DFT results

According to TM, LuTaN2 (space group #194) has a volume of 11.5 Å³/atom.